Computed values

HSE06+D3(BJ) run on Ti2WMoS8 (Pmm2, #25), neutral Mo-on-Ti antisite defect (Mo_Ti) (site 1 of 2), 24-site supercell, all Δμ = 0 relative to the elemental phases (remark: doubtful: it includes the strain energy of another functional's geometry) finished: formation enthalpy = 0.94 eV
SevenNet-0 (machine-learned potential) run on BaOsBiO6 (P312), neutral Cu interstitial, 27-atom cell, from the pure elements finished: formation enthalpy = 1.65 eV
DFT (r2SCAN) run on TiNi9Sb2 (P4/mmm, #123), neutral vacancy on the Ni sublattice (V_Ni) (site 2 of 4), 48-site supercell, all Δμ = 0 relative to the elemental phases finished: formation enthalpy = 0.47 eV
DFT (r2SCAN) run on Sc3Ni7P4 (C2/m, #12), neutral vacancy on the Ni sublattice (V_Ni) (site 1 of 4), 28-site supercell, all Δμ = 0 relative to the elemental phases finished: formation enthalpy = 1.37 eV